gaseous GaCl3(PH3) (name: trichloro(phosphine)gallium) was studied in CCSD(T)//ωB97X-D3(BJ) (remark: not checked against measurements; DFT may falsely share the charge between the ion's pieces), where its adiabatic ionization energy (the cation is in loosely held pieces) equals 9.89 eV.
Within PBE0-D3(BJ), the gas-phase reaction Ti(OMe)4(py) → Ti(OMe)4 + pyridine (py: pyridine) (remark: not checked against measurements) is found to have a bond dissociation enthalpy at 298 K of 47.6 kJ/mol and a reaction entropy at 298 K and 1 bar of 177 J/(mol K).
Hf solute atom at an Os lattice site near the I2 SF on (0001) of osmium [P63/mmc] was studied in DFT (r2SCAN) (remark: not checked against measurements), where its segregation energy (on the site nearest the fault plane, negative if bound) equals -0.681 eV.
Within r2SCAN+SOC, LuAgPb [P-62m] (r2SCAN structure) is found to have a ballistic conductance per area (across the (0001) plane) of 0.0972 ×10¹⁵ S/m², a ballistic conductance per area (across the (10-10) plane) of 0.0604 ×10¹⁵ S/m², a ballistic conductance per area (across the (11-20) plane) of 0.0592 ×10¹⁵ S/m² and a ballistic conductance per area (across the (10-11) plane) of 0.0903 ×10¹⁵ S/m².
Within optB88-vdW//rev-vdW-DF2, CH3CHCHN(CH2)CH2 adsorbed on the Si-terminated NiSi2(111) surface (remark: the same calculation in rev-vdW-DF2 missed its lab check) is found to have a formation energy (against CH4(g), NH3(g) and H2(g)) of 3.96 eV.
Within HSE06 on r2SCAN geometries, an O atom (bonded to 1 In, 2 Ga and 1 Zn; 2.71 Å from the defect) at interstitial H (charge +1; as a hydroxyl; nearest metals Ga at 2.4 Å, Zn at 2.4 Å, Ga at 2.6 Å, In at 2.9 Å and Ga at 3.1 Å) in amorphous In-Ga-Zn-O (In:Ga:Zn = 1:3:6) (remark: such values missed their lab check; a learned potential made the glass) is found to have a quadrupole coupling C_Q of ¹⁷O of 2.51 MHz.
An O atom (bonded to 2 In, 1 Ga and 1 Zn; 3.95 Å from the defect) at interstitial H (charge -1; as a hydroxyl; nearest metals Zn at 2.3 Å, Zn at 2.3 Å, Zn at 2.5 Å, In at 2.7 Å and In at 3.1 Å) in amorphous In-Ga-Zn-O (In:Ga:Zn = 4:2:3) was studied in LAK on r2SCAN geometries (remark: such values missed their lab check; a learned potential made the glass; it may ionize in a larger cell; metals trap two of the electrons, and in HSE06 such forms are almost never as stable as charge +1), where its quadrupole coupling C_Q of ¹⁷O equals 2.69 MHz.
Within LC-ωPBE-D3(BJ)/SMD//B3LYP-D4, the aqueous reaction H2O + Ge(SiH3)4 → Ge(OH)(SiH3)3 + SiH4 (undissociated molecules at 1 mol/L in pure water, no explicit solvent) (remark: checked against only a few measurements) is found to have a Gibbs energy of reaction at 25 °C of 28.1 kJ/mol.
Within rev-vdW-DF2, Al(CH3CH(CH2)CH3)(CH2CHCH2) adsorbed on Al/Rh-terminated RhAl(110) is found to have a net Bader charge on the adsorbate of 0.65 e, a work function change on adsorption (one adsorbate per 1.01 nm²) of -0.56 eV and a highest harmonic wavenumber of the adsorbate of 3077 cm-1.
the gas-phase reaction SiI(OMe)3 → SiI(OMe)2 + OMe was studied in r2SCAN-D4//PBE0-D3(BJ) (remark: not checked against measurements), where its bond dissociation enthalpy at 298 K equals 458.4 kJ/mol.
Within r2SCAN on r2SCAN+rVV10 geometries, the reaction B-O + HF → B-F + H-O of one molecule with one B-O bond in borosilicate glass (Si30B8O72 model, Si:B = 15:4) (one scissile bond (1.37 Å, chosen for a low TS), attacked B center bound to 3 O, leaving-group O to 1 B and 1 Si at 125° to the scissile bond) (remark: the same calculation in r2SCAN+rVV10 missed its lab check on reaction energies; the glass is a bond-switching model; the attacked bond doesn't fully break) is found to have a reaction energy (from the free gas and the empty glass, negative if favourable) of -0.34 eV.
the gas-phase dissociative electron attachment e⁻ + SiBr → Si + Br⁻ was studied in B2GP-PLYP-D3(BJ)//ωB97X-D3(BJ) (remark: not checked against measurements), where its thermochemical threshold energy at 0 K equals 0.47 eV.
Bis(ethylbenzene)molybdenum adsorbed on a full inhibitor layer of trimethoxy(propyl)silane (bound by Si(nPr)(OMe)3 → SiC5H13O2* + CH2O* + ½ H2; 2.0 per nm²), less one molecule per cell, on clean (110) surface of molybdenum (simulation cell cross-section 1.54 nm²) was studied in optB88-vdW//r2SCAN+rVV10 (remark: not checked against measurements), where its molecular adsorption energy (negative if bound) equals -1.24 eV.
the aqueous cleavage of the Si-O bond of Si(NH2)3-OSiH3 (a cluster model of silicon oxynitride) by HF with H3O⁺ (3 further explicit waters, etchant at 1 mol/L, its parts already together, associative path) was studied in ωB97M-V/C-PCM//B3LYP-D4 (remark: this method missed its lab check; the change with temperature is unreliable; probably overstates the barrier, as another protonated group would leave first), where its log10 of the Eyring rate per bond in s⁻¹ (80 °C, 1 mol/L of preassociated etchant) equals -2.6.
the reactant complex of the gas-phase reaction Ru(EtCp)2 + Si(OH)(NH2)3 → Ru(OSi(NH2)3)(EtCp) + EtCpH (singlet; second reactant: a molecular model of a silanol on nitride; surface modeled: silicon nitride; EtCpH: 1-ethylcyclopentadiene) was studied in r2SCAN-D4//ωB97X-D3(BJ) (remark: not checked against measurements), where its enthalpy at 298 K relative to the separated reactants equals -33.9 kJ/mol.
Within ωB97M-V//r2SCAN+rVV10, the reaction O-H* + Ti(NMe2)4 → O-Ti(NMe2)3* + HNMe2 (Ti(NMe2)4 = tetrakis(dimethylamido)titanium) at a full inhibitor layer of acetic acid (bound by AcOH + OH* → C2H3O2* + H2O; 3.4 per nm²), less one molecule per cell, on a-SiO2 with an OH site density of 4.1 sites/nm² (simulation cell cross-section 1.45 nm²) (remark: not checked against measurements; from a constrained structure, not a true saddle; one patch of a glass that a learned potential made; the slab has a lower form) is found to have a transition-state energy (relative to the separated reactants) of -0.64 eV, an activation barrier (from the adsorbed state) of 0.24 eV and a shift of the transition-state energy by the inhibitor (inhibited less uninhibited surface, each at its best site) of 0.70 eV.
Within transition-state theory on ωB97M-V//r2SCAN+rVV10, the reaction SiH4(g) + H* → SiH3* + H2(g) (exchange with a surface group; the molecule's H atom bonds to the surface group's H atom, and the rest of the molecule stays on the surface) at a surface P atom on H-covered GaP(001), 2×2 reconstructed (every dimer bearing a single H, lateral cell area of 1.18 nm²) (remark: not checked against measurements) is found to have a log10 of the rate of crossing the barrier in s⁻¹ (from the gas at 1 Torr, per free site, 400 °C) of -8.7, a log10 of the rate of crossing the barrier in s⁻¹ (from the gas at 1 Torr, per free site, 550 °C) of -6.5, a log10 of the rate of crossing the barrier in s⁻¹ (from the gas at 1 Torr, per free site, 700 °C) of -5.0, a log10 of the rate constant of crossing the barrier in s⁻¹ (from the adsorbed state, 400 °C) of -2.0, a log10 of the rate constant of crossing the barrier in s⁻¹ (from the adsorbed state, 550 °C) of 0.4 and a log10 of the rate constant of crossing the barrier in s⁻¹ (from the adsorbed state, 700 °C) of 2.1.
the reaction Al(C2H5)2(MeCp)* → Al(C2H5)(MeCp)* + C2H5* on Al/Sc-terminated Al3Sc(111) was studied in harmonic transition-state theory on r2SCAN+rVV10//rev-vdW-DF2 (remark: the same calculation in rev-vdW-DF2 missed its lab check on barriers), where its log10 of the forward rate constant in s⁻¹ (200 °C) equals 7.2, its log10 of the forward rate constant in s⁻¹ (300 °C) equals 8.1, its log10 of the forward rate constant in s⁻¹ (400 °C) equals 8.7, its log10 of the backward rate constant in s⁻¹ (300 °C, per site at unit coverages) equals 6.6 and its log10 of the reaction probability per collision from the gas (300 °C) equals 0.0.
A Si–vacancy defect pair (Si_Hf–V_O) in monoclinic hafnium(IV) oxide (charge +1, spin 1/2, on the O site with 3 Hf at a mean 2.08 Å, about C1 symmetry, nucleus: Hf with 7 O at 2.02 to 2.36 Å, 3.46 Å from the atom with the most spin) was studied in PBEsol on HSE06 geometries (remark: hardly checked against measurements for such a metal; this charge is never the stable one; the orbital term is left out, and may be large; the isotropic part lacks core polarization), where its isotropic ¹⁷⁷Hf hyperfine coupling a equals 14.2 MHz and its axial ¹⁷⁷Hf hyperfine coupling b (A∥ = a + 2b) equals 0.32 MHz.
Ga-substituted Pbca Hf0.5Zr0.5O2 (antipolar orthorhombic), Ga/(all cations) = 6.25%, compensating O vacancy site fraction = 1.56% (coherent with the (001) plane of the polar phase at +1% biaxial strain, in its own most stable orientation, one SQS supercell (Hf15Zr15Ga2O63)) was studied in HSE06 on r2SCAN+rVV10 geometries (remark: not checked against measurements), where its calculated band gap (counting any defect levels) equals 5.24 eV.
Within PBEsol on rescaled r2SCAN geometries, cleavage along the (-111) plane of gallium sesquioxide [C2/m] (β-Ga2O3 structure, b < c < a, β = 104°, cleaved between atomic layers 0.30 Å apart, both surfaces O-terminated) (remark: not checked against measurements) is found to have a relaxed work of separation (both faces together, in the 1×1 cell) of 2.82 J/m², a rigid work of separation (both faces together, unrelaxed) of 3.97 J/m² and a peak traction (in rigid separation, estimated at r2SCAN's peak opening) of 32.1 GPa.
Within detailed balance with unit sticking on optB88-vdW//rev-vdW-DF2, HF adsorbate on the aluminum-terminated (001) face of θ-CuAl2 (remark: the same calculation in rev-vdW-DF2 missed its lab check on binding energies; some starts fell apart, so it may be short-lived) is found to have a log10 of the desorption rate constant in s⁻¹ (200 °C) of 12.2, a log10 of the desorption rate constant in s⁻¹ (300 °C) of 12.5 and a log10 of the desorption rate constant in s⁻¹ (400 °C) of 12.7.
Within RPBE ΔSCF on r2SCAN+rVV10 geometries, an F atom (bonded to C; F-C 1.38 Å; one of 2 alike) of intact adsorbed hexafluorobutadiene on pristine rhodium (111) substrate (1.01 nm⁻² coverage) (remark: its lab check passed, but had no case like this) is found to have a core-level F 1s binding energy (from the Fermi level, calibrated to one measured line) of 684.68 eV.
An O atom (neighbours Ga at 1.85 Å (which has 4 O), Zn at 1.91 Å (4 O), Zn at 2.05 Å (5 O), Zn at 2.08 Å (5 O)) in amorphous In-Ga-Zn oxide (In:Ga:Zn = 2:1:2) (defect-free, quenched sample 3) was studied in DFT (r2SCAN) (remark: not checked against measurements; a learned potential made the glass), where its initial-state O 1s binding-energy shift (relative to its element's mean in the defect-free film) equals 0.17 eV.
Al substituting for Co at the coincidence interface of Si-terminated CoSi2(111) with two sheets of graphene (area per solute 1.10 nm², commensurate at 3:7 surface cells, twist angle of 10.9°, in-plane strains of 0.1% and 0.1% in the graphene) was studied in RPBE+D4 (remark: the same calculation in r2SCAN missed its lab check; an idealized interface, with no sites tried inside the graphene), where its Rice-Wang change in the work of separation per solute atom (negative if embrittling) (solute on the CoSi2 fracture surface) equals 0.08 eV.
Within one-shot HSE06 on r2SCAN+rVV10 orbitals and geometries, a freestanding (112)-oriented tetragonal ZrO2 (P42/nmc) thin film with a thickness of 8 cation layers (surface cell repeated 2 by 1, nothing adsorbed, indexed using cell edges of 3.6, 3.6 and 5.2 Å) (remark: this method missed its lab check; it may have no barrier to the lower form; only metastable; the k-mesh can miss a band edge) is found to have an ionisation energy (from the bulk band edge, mean of both faces) of 7.80 eV.
6.9 N atoms per nm² between two hcp Ru(10-10) crystals (stack order bottom → top, close-packed rows ∥) was studied in DFT (r2SCAN) (remark: an idealized interface), where its net Bader charge per area of the N equals -7.4 e/nm².
Within HSE06 on r2SCAN geometries, an O atom (bonded to 1 In and 2 Ga at 1.83 to 2.11 Å) in amorphous In-Ga-Zn-O (In:Ga:Zn = 4:1:1) (quenched structure 2, no defects) (remark: such values missed their lab check; a learned potential made the glass) is found to have a quadrupole coupling C_Q of ¹⁷O of 4.51 MHz.
An In atom (neighbours O at 2.05, 2.11, 2.12, 2.20, 2.23 and 2.27 Å; nearest metal Ga at 2.85 Å; 2.73 Å from the defect) at interstitial H (charge +1; as a hydroxyl; nearest metals In at 2.5 Å, In at 2.7 Å, In at 2.7 Å, In at 2.9 Å and In at 3.0 Å) in amorphous InGaO_x (In/Ga = 3/1) was studied in DFT (r2SCAN) (remark: such values missed their lab check, which had only other elements; a learned potential made the glass; includes a lasting rearrangement of the glass), where its quadrupole coupling C_Q of ¹¹⁵In equals -242 MHz and its field-gradient asymmetry η equals 0.70.
the gas-phase ion-pair formation e⁻ + S(OH)(OiPr) → S(OiPr)⁺ + OH⁻ + e⁻ was studied in CCSD(T)//ωB97X-D3(BJ) (remark: not checked against measurements), where its thermochemical threshold energy at 0 K equals 9.78 eV.
Within r2SCAN+SOC, orthorhombic osmium diboride [Pmmn] (at the r2SCAN equilibrium geometry, lattice constants ordered a < c < b) is found to have a ballistic conductance per area (across the (001) plane) of 0.429 ×10¹⁵ S/m², a ballistic conductance per area (across the (100) plane) of 0.415 ×10¹⁵ S/m², a ballistic conductance per area (across the (010) plane) of 0.508 ×10¹⁵ S/m², a ballistic conductance per area (across the (110) plane) of 0.433 ×10¹⁵ S/m², a ballistic conductance per area (across the (101) plane) of 0.434 ×10¹⁵ S/m² and a ballistic conductance per area (across the (011) plane) of 0.483 ×10¹⁵ S/m².
polar orthorhombic (Pca21) ZrO2 with Sc on 3.12% of the cation sites and Ta on 3.12% of the cation sites (stress-free, one quasi-random Zr30ScTaO64 cell, single domain, axis 1 the long one and 3 along the polarization as counted from fluorite) was studied in hybrid DFT (HSE06) (remark: not checked against measurements), where its elastic constant C44 equals 89 GPa, its elastic constant C55 equals 82 GPa and its elastic constant C66 equals 121 GPa.